Simulation summary

At the ωB97X-D3(BJ) level, the gas-phase ligand exchange Ir(cod)Cp + AlCl3 → Ir(cod)Cl + AlCpCl2 (cod: 1,5-cyclooctadiene) shows a distance between the Ir and C atoms of the reacting bond in the first reactant of 2.19 angstrom, a Mayer bond order of the reacting Ir-C bond in the first reactant of 1.99, an Ir partial charge in the first reactant (Hirshfeld scheme) of 0.19 e, an Al–Cl bond length (reacting bond, second reactant) of 2.07 angstrom, a BO_Mayer(Al–Cl) of the reacting bond in reactant 2 of 1.27 and a Hirshfeld charge at the Al center of the second reactant of 0.54 e.

At the LAK on r2SCAN geometries level, a Ga atom (bonded to 4 O at 1.84 to 1.92 Å) in amorphous Ga-Zn oxide (Ga:Zn = 1:1) (defect-free, quenched sample 3) (remark: such values missed their lab check; a learned potential made the glass) shows a ⁷¹Ga C_Q of 13.2 MHz.

At the DD-PBE0 on HSE06 geometries level, Ge(Al)–Mg(Al) in 2H-AlN (charge -1, spin 1/2, about C1 symmetry, nucleus: Ge with 4 N at 1.90 to 2.00 Å, part of the defect and with the most spin) (remark: this charge is never the stable one; the isotropic part lacks core polarization) shows an isotropic ⁷³Ge hyperfine constant of -516 MHz and a uniaxial part (A∥ − A_iso)/2 of the Ge-73 hyperfine tensor of -9.25 MHz.

According to r²SCAN, (100) cleavage with Ag replacing Cu atoms at the fracture plane in Cu (Fm-3m, No. 225) (Ag areal density 3.92 nm⁻², i.e. 1 per 4 in-plane primitive cells, uncharged cell, interlayer spacing 1.79 Å at the cut) has a tensile stress across the cleavage plane when rigidly opened by 0.25 Å of 16.3 GPa, a tensile stress across the cleavage plane when rigidly opened by 0.45 Å of 20.8 GPa, a tensile stress across the cleavage plane when rigidly opened by 0.56 Å of 21.4 GPa, a tensile stress across the cleavage plane when rigidly opened by 0.65 Å of 21.0 GPa, a tensile stress across the cleavage plane when rigidly opened by 0.9 Å of 18.5 GPa and a tensile stress across the cleavage plane when rigidly opened by 1.4 Å of 11.6 GPa.

According to RPBE on r2SCAN geometries, Y(Mo) in MoN (Pnma, No. 62) (element-rich limits at μi = μi(pure element) or where a vacancy formation energy reaches zero, other compounds neglected) (remark: not checked against measurements; the perfect host can distort, which makes this less sure) has a defect formation energy of dissolved Y, Mo-rich chemical potentials, bulk Y reference of -0.86 eV and a defect formation energy of dissolved Y, N-rich chemical potentials, bulk Y reference of -1.30 eV.

At the harmonic transition-state theory on rev-vdW-DF2 level, the reaction Ru(acac)2(CO)2* → Ru(acac)(CO)2* + acac* on Al-terminated RuAl(100) precovered with 14.9 Al per nm² (1.61 nm² cell, acac: acetylacetonate) (remark: this method missed its lab check on clean surfaces' barriers; the layer is metastable; DFT didn't follow the whole path; may be too fast, as any rise to the separated fragments isn't counted) shows a log10 of the probability of reaction per surface impingement from the gas at 300 °C of 0.0.

At the r²SCAN level, an O atom (bonded to 1 In and 2 Ga; 3.66 Å from the defect) at an O vacancy (charge +2; the missing O was bonded to 3 Ga; nearest metals Ga at 1.8 Å, Ga at 2.1 Å, Ga at 2.8 Å, In at 3.1 Å and Ga at 3.5 Å) in amorphous In-Ga-O with In:Ga = 1:2 (remark: such values missed their lab check; a learned potential made the glass) shows an oxygen-17 quadrupolar coupling C_Q of -3.61 MHz and an EFG tensor asymmetry of 0.81.

According to rev-vdW-DF2, the band of the rock of CH3 bonded to C (the 2nd highest in wavenumber of 3 such; one mode per cell) at the reacting site after the step O-AlMe(OiPr)* + H2O → O-Al(OH)(OiPr)* + CH4 (earlier: AlMe2(OiPr) monomer binds at O-H and loses Me as CH4) on amorphous InGaZnO4 with 6.9 OH per nm² (1.2 nm² cell) (remark: such values missed their lab check in r2SCAN+rVV10; one small patch, and a learned potential made the glass; the product may have lower forms) has a harmonic wavenumber of 1096 cm⁻¹.

According to rev-vdW-DF2, a cluster of 3 Pt atoms on a MoTe2 monolayer (unreacted adsorbed state) (remark: the same calculation in r2SCAN+rVV10 missed its lab check) has a flat-lying to heaped or upright conversion energy of 0.01 eV.

According to ωB97M-V/SMD//B3LYP-D4 with no outer waters, aqueous [Cu(C5H10NO2S)(H2O)2] (distorted tetrahedral, singlet, ligand bound by 1 amine N and 1 thioether S; ligand, in any protonation state: L-methioninate) has a net atomic charge of copper from intrinsic atomic orbitals of 0.69 e, an intrinsic atomic orbital charge on the L-methioninate ligand of -0.71 e, an average H2O ligand charge (IAO) of 0.01 e and an IAO partial charge of the most positively charged hydrogen atom of 0.429 e.

According to CCSD(T)//ωB97X-D3(BJ), the protonolysis reaction WF5I(g) + HI(g) → WF4I2(g) + HF(g) (remark: the same calculation in ωB97M-V missed its lab check on transition metals' reaction enthalpies) has an enthalpy of reaction at 298 K of 32.5 kJ mol⁻¹.

According to LC-ωPBE-D3(BJ)/SMD//B3LYP-D4, the aqueous Zn(OH)(H2O)2-SeH + HCl reaction (Zn–Se cleavage, ZnSe cluster model) (reactants plus 3 explicit H2O, preformed etchant complex conc. 1 M, incoming group attaches to the metal first) (remark: this method missed its lab check; the metal has fewer neighbors than in many solids, so may react far more easily than its film; the metal may hold too few waters; ωB97M-V's barriers on metals are below measured ones) has a Gibbs free energy barrier at 25 °C (largest rise from the reactants or any preceding minimum) of 57.0 kJ mol⁻¹ and a log10(k_Eyring/s⁻¹) per bond at 25 °C with 1 mol/L pre-associated etchant of 2.8.

At the r2SCAN+rVV10 level, Zr(NEtMe)4 adsorbed on Si(111), with one Cl on each top Si atom (undissociated, 0.65 molecules/nm²) (remark: the gap nearly closes, so it's sensitive to the cell and method) shows a Q_Bader(adsorbate), net of 0.06 e and a shift in the local vacuum level above the surface upon adsorption of -0.17 eV.

At the DD-PBE0 on HSE06 geometries level, W(Hf)–Va(Hf) in monoclinic HfO2 (P21/c, No. 14) (charge -1, spin 1/2, about C1 symmetry, nucleus: Hf with 7 O at 2.04 to 2.24 Å, 2.22 Å from the atom with the most spin) (remark: this charge is never the stable one; the isotropic part lacks core polarization) shows an A_iso(¹⁷⁷Hf) of -17.2 MHz and a ¹⁷⁷Hf anisotropic hyperfine parameter b (A∥ = a + 2b) of -0.61 MHz.

According to r2SCAN-D4/SMD//B3LYP-D4, Si–O bond cleavage in SiF3-OHf(OH)3 (hafnium silicate cluster model) by HF in aqueous solution (associative pathway, 3 additional explicit waters, etchant concentration 1 mol/L) (remark: this method missed its lab check; in ωB97M-V/SMD it lies below a neighboring minimum, so is no barrier from that side; includes the metal's uptake of water; the metal may hold too few waters; forms with a further bridge, which can be much lower, were left out) has a free energy of the H-transfer transition state TS4 relative to the isolated reactants at 25 °C of -61.6 kJ mol⁻¹.

According to unimolecular rate theory on CCSD(T)//PBE0-D3(BJ), gaseous CuF (10 Pa mixed with 100 Pa of N2) (remark: the same calculation in ωB97M-V missed its lab check on main-group rates; a large T1 diagnostic; the program warned about an electronic state) has a log10 of the upper limit to the total single-step unimolecular decomposition rate in s⁻¹ at 100 °C of -49.7, a log10 of the upper limit to the total single-step unimolecular decomposition rate in s⁻¹ at 200 °C of -37.8, a log10 of the upper limit to the total single-step unimolecular decomposition rate in s⁻¹ at 300 °C of -30.0 and a log10 of the upper limit to the total single-step unimolecular decomposition rate in s⁻¹ at 400 °C of -24.6.

At the r2SCAN+rVV10//rev-vdW-DF2 level, Rh(C2H4)2(C5H7O2) on CH3-precovered Rh(211) (5.6 CH3 per nm²) (1.78 nm² cell, acac: acetylacetonate) (remark: the same calculation in rev-vdW-DF2 missed its lab check on clean surfaces; the slab's lower magnetic state isn't used; it binds differently on the clean surface) shows an E_ads − E_ads(clean surface), positive if weaker of 1.81 eV.

At the PBEsol level, Ag substituting for Al at the Σ5 (310)[001] symmetric tilt grain boundary in L12 Al3Sc (one solute atom per 1.06 nm²) (remark: not checked against measurements) shows a free-surface minus interface segregation energy per solute atom (Rice-Wang, negative = embrittling), with the solute at its as-cleaved surface site of 0.48 eV.

At the dielectric-dependent r2SCAN hybrid on r2SCAN geometries level, As_In at the In core of the 90° Shockley partial dislocation in InP (F-43m, No. 216) (Burgers vector 1/6⟨112⟩, line along ⟨110⟩, glide plane (111), core structure: glide set, with the double-period reconstruction, one defect per 16.7 Å of line) (remark: the same calculation in r2SCAN missed its lab check in Si; includes the potential of a charged line, which depends on the cell) shows a binding energy to the dislocation, positive if they attract, Fermi level 64% of the way up the gap, charge +2 at the core and +1 in the bulk of 1.85 eV.

At the HSE06 level, O interstitial near the amorphous Al2O3/amorphous InGaZn4O7 interface (host a-Al2O3, depth from interface 1: 4.4 Å, bonded neighbors: 3 Al at q = +2, 4 Al at q = -2) (remark: one site in one model; the defect moves or rebonds away from this site; this method missed its lab check) shows a (0/-2) charge transition level above the VBM of amorphous InGaZn4O7 of 1.56 eV, an EC − Et (0/-2, a-InGaZn4O7) of 0.91 eV, a (0/-2) charge transition level above the VBM of amorphous Al2O3 of 1.53 eV and an EC − Et (0/-2, a-Al2O3) of 3.90 eV.

At the r2SCAN+rVV10//rev-vdW-DF2 level, solid W(C5H8N2)(CO)5 (C5H8N2 has SMILES Cn1[c-][n+](C)cc1) (molecular crystal, space group Cc, 4 formula units per primitive cell, hypothetical packing copied from the Cr analogue) (remark: the same calculation in rev-vdW-DF2 missed its lab check on differences between like compounds; melting and decomposition are ignored) shows a log₁₀(P_sat/Pa) at 25 °C of -3.0, a log₁₀(P_sat/Pa) at 50 °C of -1.4, a log₁₀(P_sat/Pa) at 100 °C of 1.2, a log₁₀(P_sat/Pa) at 150 °C of 3.1 and a subl. temp. (VP = 1 mmHg) of 396 K.

At the r2SCAN+rVV10 level, polar o-Hf0.5Zr0.5O2 with 3.12% of the cations replaced by Sr and 1.56% of the O sites left vacant as compensation (in-plane lattice fixed to the polar phase's (001) plane at -3% biaxial strain, most stable orientation of this phase, one Zr16Hf15SrO63 special quasirandom structure) shows an effective CN of O of 3.3 and an average bond length of O of 2.128 angstrom.

According to r2SCAN+rVV10, a dangling bond on twofold Hf-coordinated O with H added near the interface between amorphous HfO2 and a WS2 monolayer (in the amorphous HfO2, 1.2 Å away from interface 1) (remark: one site in one model; a lower structure may be missing; not checked against measurements) has a passivation energy relative to a free H atom (positive for binding), EF at the valence-band edge of monolayer WS2 of 4.51 eV, a binding energy relative to a free H atom, positive if bound, Fermi level at the gap center of 1L WS2 of 3.66 eV and an atomic H binding energy (positive if bound), EF at the CBM of single-layer WS2 of 2.80 eV.

According to r2SCAN+rVV10, the reaction Si-O + CH3OH → Si-OCH3 + H-O of one molecule with one Si-O bond in glassy Zn2SiO4 (at one 1.58 Å bond of the attacked SiO4 unit, selected for low transition-state energy, the leaving O bridging 1 Si and 1 Zn at an angle of 136°) (remark: a learned potential made the glass; other bonds change too; the attacked bond doesn't fully break; counted from a lower form of the glass) has a ZPE correction to the reaction energy (from the gas-phase molecule and pristine glass) of 0.08 eV.

According to r2SCAN + Kubo-Greenwood on PBEsol geometries, non-crystalline Ru72Ta18N10 (melt-and-quench structure, atoms held fixed) (remark: this method missed its lab check on glasses; a learned potential made the glass) has a residual resistivity of 126 μΩ cm.

According to PBEsol, the band of the S-H stretch of weakly hydrogen-bonded SH2 bonded to Zn (the higher in wavenumber of 2 such; one mode per cell) at the reacting site before the step S-H* + MoO2Cl2 → S-MoO2Cl* + HCl on zinc-blende ZnS(110) with 1 ML of H2S (one per surface Zn), one-third dissociated into SH and H (cell covering 1.2 square nanometres) (remark: not checked against measurements) has an integrated IR absorption intensity per cell, polarised along the surface normal of 20 km/mol.

According to r2SCAN ΔSCF on r2SCAN+rVV10 geometries, a surface Ti atom (bonded to 5 O, and to I of the adsorbate; 0.8 Å below the adsorbate-free surface's top heavy atom) beside reacted SiH2I2 (split into H2ISi (on O and Ti) and I (on Ti)) on bare (101) surface of anatase TiO2 (coverage = 0.86/nm2) (remark: its lab check passed, but had no case like this; other products may be lower; less sure, as electrons probably drifted into a level that the hole pulls down; less sure for a transition metal in a compound) has a Ti 2p3/2 core-level shift with respect to the substrate line of -0.24 eV and a final-state relaxation term in BE(Ti 2p3/2) − BE(substrate Ti 2p3/2) of 0.09 eV.

According to HSE06-D3(BJ)//r2SCAN+rVV10, the reaction Cu(CNCH3)2* + Cl* → Cu vacancy + CuCl(CNCH3)2(g) at a top Cu atom (originally bonded to 3 Cl) on CuCl(110) (1.60 nm² cell) (remark: not checked against measurements; the whole slab distorted, so it may not be the real surface) has a desorption energy of the volatile etch product of 2.33 eV.

According to r²SCAN, Sb(Al) in NbAl3 (I4/mmm, No. 139) (lowest-energy inequivalent site) has a q_Bader(Sb) of -1.41 e, a μ(Sb) of 0 μ_B, a defect relaxation volume of 6.4 Å³, a minimum Sb-Al distance of 2.80 angstrom and a minimum Sb-Nb distance of 2.87 angstrom.

At the PBEsol ΔSCF on r2SCAN+rVV10 geometries level, a C atom (bonded to N and 3 C; C-N 1.49 Å, C-C 1.53 to 1.54 Å) of intact adsorbed W(NtBu)2(NMe2)2 on bare C54-TiSi2(001) (coverage 0.64 per nm²) (remark: not checked against measurements; the thin slab distorts; the surface is metastable, as it has a lower form; partly dissociated, with a bond stretched by over 18%; a bond of the surface opens) shows a core-level C 1s binding-energy shift (relative to C bonded to N and 3 C in gaseous W(NtBu)2(NMe2)2, after adding the adsorbate-free surface's work function) of -1.55 eV.

At the ωB97M-V//ωB97X-D3(BJ) level, gaseous W(C2Me2)(CO)5 (name: (2-butyne)pentacarbonyltungsten) shows a ΔE_relax (cation, neutral geometry → cation geometry) of -0.28 eV.

According to ωB97M-V//ωB97X-D3(BJ), gaseous Co(CH3NC(CH3)NCH2)(Me-amd) (Me-amd: N,N'-dimethylacetamidinate) (remark: spin-contaminated) has a GS spin multiplicity of 3.